{"compound": "L21 MnCo₂Al", "system": "Ir at the Co position, 1 in every 16 substituted", "method": "DFT-r2SCAN", "remark": "doubtful: it includes the strain energy of another functional's geometry", "energy of substitution [eV]": -0.84}
{"compound": "SrCa₅Mg₄", "space_group": "No. 123", "system": "Na at the Ca position (site 2 of 3), 1 in every 20 substituted", "method": "DFT-HSE06", "remark": "doubtful: it includes the strain energy of another functional's geometry", "energy of substitution [eV]": 0.40}
{"compound": "ZrTiTe₄", "space_group": "No. 10", "system": "Ge at the Te position (next to 1 Ti and 2 Zr), 1 in every 16 substituted", "method": "r²SCAN+D3(BJ)", "energy of substitution [eV]": 2.40}
{"compound": "InGa₃Te₄", "space_group": "No. 186", "system": "Sn at the Ga position (site 1 of 3), 1 in every 18 substituted", "method": "PET-OMAD-S+D3(BJ) (machine-learned potential)", "energy of substitution [eV]": 0.82}
{"compound": "GeSi₃", "space_group": "No. 115", "system": "In at the Ge position (site 1 of 2), 1 in every 12 substituted", "method": "DFT-r2SCAN", "energy of substitution [eV]": 1.21}
{"compound": "Co₃Si", "space_group": "No. 194", "system": "W at the Co position, 1 in every 18 substituted", "method": "DFT-r2SCAN", "energy of substitution [eV]": 0.46}
{"compound": "Sc3AsTe", "space_group": "P21/m", "system": "In substituting for Sc (12-fold site), 1 in 18", "method": "DFT-PBEsol", "energy of substitution [eV]": 0.78}
{"compound": "hexagonal WSi₂", "space_group": "No. 180", "system": "Rh at the Si position, 1 in every 18 substituted", "method": "SevenNet-l3i5+D3(BJ) (machine-learned potential)", "energy of substitution [eV]": -0.05}
{"compound": "ferroelectric LiNbO₃", "space_group": "No. 161", "system": "Au at the Li position, 1 in every 8 substituted", "method": "DFT-PBEsol", "energy of substitution [eV]": 5.52}
{"compound": "Mg₂Cd₂S₃Te", "space_group": "No. 156", "system": "Se at the Te position, 1 in every 4 substituted", "method": "DFT-HSE06", "energy of substitution [eV]": -0.73}
{"compound": "HfZr₅TiN₇", "space_group": "No. 8", "system": "P at the N position (site 2 of 7), 1 in every 21 substituted", "method": "DFT-HSE06", "remark": "doubtful: it includes the strain energy of another functional's geometry", "energy of substitution [eV]": 2.41}
{"compound": "Au₃VSe₄", "space_group": "No. 215", "system": "S at the Se position, 1 in every 16 substituted", "method": "r²SCAN+D3(BJ)-ATM", "energy of substitution [eV]": -0.20}
{"compound": "Ta4MoSe10", "space_group": "Cm", "system": "Nb substituting for Ta (site 3 of 4), 1 in 12", "method": "rev-vdW-DF2", "remark": "doubtful: it includes the strain energy of another functional's geometry", "energy of substitution [eV]": -0.09}
{"compound": "Ti3InN", "space_group": "R-3m", "system": "S substituting for N, 1 in 7", "method": "DFT-PBEsol", "remark": "doubtful", "energy of substitution [eV]": 1.81}
{"compound": "C15 NbCr₂", "space_group": "No. 227", "system": "Sc at the Nb position, 1 in every 8 substituted", "method": "vdW-DF-cx", "remark": "doubtful: it includes the strain energy of another functional's geometry", "energy of substitution [eV]": 0.05}
{"compound": "Rh₇Pt₅", "space_group": "No. 12", "system": "Au at the Rh position (next to 5 Pt and 7 Rh), 1 in every 21 substituted", "method": "DFT-r2SCAN", "remark": "doubtful: it includes the strain energy of another functional's geometry", "energy of substitution [eV]": 0.71}
{"compound": "WMoRhAl₅", "space_group": "No. 123", "system": "Si at the Al position (next to 6 Al, 2 Mo, 2 Rh and 2 W), 1 in every 20 substituted", "method": "optB86b-vdW", "remark": "doubtful: it includes the strain energy of another functional's geometry", "energy of substitution [eV]": 0.06}
{"compound": "cubic double perovskite Sr₂AlNbO₆", "system": "Ta at the Nb position, 1 in every 4 substituted", "method": "PET-OMat-S+D3(BJ) (machine-learned potential)", "energy of substitution [eV]": -1.28}
{"compound": "Hf₃TaRu₄", "space_group": "No. 123", "system": "Sc at the Hf position (site 2 of 2), 1 in every 12 substituted", "method": "r²SCAN+rVV10", "remark": "doubtful: it includes the strain energy of another functional's geometry", "energy of substitution [eV]": -0.34}
{"compound": "TaMoAs2", "space_group": "P-3m1", "system": "Nb substituting for Mo, 1 in 9", "method": "DFT-HSE06", "energy of substitution [eV]": -1.17}
{"compound": "Ca₂SnO₄", "space_group": "No. 55", "system": "Si at the Sn position, 1 in every 4 substituted", "method": "DFT-PBEsol", "energy of substitution [eV]": -2.03}
{"compound": "Ca2Rh3Pt", "space_group": "R-3m", "system": "Ag substituting for Rh, 1 in 12", "method": "PET-OMat-S (machine-learned potential)", "energy of substitution [eV]": 0.26}
{"compound": "Y₆Co₂Zn", "space_group": "No. 71", "system": "Ta at the Y position (13-fold site), 1 in every 24 substituted", "method": "DFT-PBEsol", "energy of substitution [eV]": 1.06}
{"compound": "V₂Ru₃Zn", "space_group": "No. 123", "system": "Au at the Ru position (next to 6 Ru and 8 V), 1 in every 12 substituted", "method": "PET-OMat-S (machine-learned potential)", "energy of substitution [eV]": 1.29}
{"compound": "K₅AuBi₂", "space_group": "No. 166", "system": "Cs at the K position (next to 6 Bi and 8 K), 1 in every 20 substituted", "method": "SG4", "energy of substitution [eV]": -0.03}
{"compound": "Zr₂AuAl₂", "space_group": "No. 127", "system": "Pd at the Au position, 1 in every 8 substituted", "method": "N12", "remark": "doubtful: it includes the strain energy of another functional's geometry", "energy of substitution [eV]": -0.36}
{"compound": "2H-GaAs", "system": "Bi at the Ga position, 1 in every 18 substituted", "method": "r²SCAN+rVV10", "remark": "doubtful: it includes the strain energy of another functional's geometry", "energy of substitution [eV]": 2.42}
{"compound": "Ga₅As₃Sb₂", "space_group": "No. 8", "system": "Te at the Sb position, 1 in every 6 substituted", "method": "DFT-PBEsol", "remark": "doubtful", "energy of substitution [eV]": 0.26}
{"compound": "NbVO₅", "space_group": "No. 62", "system": "Ta at the Nb position, 1 in every 4 substituted", "method": "DFT-HSE06", "energy of substitution [eV]": -0.80}
{"compound": "CrIr₃", "space_group": "No. 221", "system": "Pt at the Ir position, 1 in every 24 substituted", "method": "PET-OMat-S (machine-learned potential)", "energy of substitution [eV]": 0.06}
{"compound": "BaVS₂O₈", "space_group": "No. 148", "system": "Cr at the vanadium position, 1 in every 4 substituted", "method": "DFT-PBEsol", "energy of substitution [eV]": 1.05}
{"compound": "rocksalt InTe", "system": "Sn at the In position, 1 in every 16 substituted", "method": "DFT-r2SCAN", "energy of substitution [eV]": 0.38}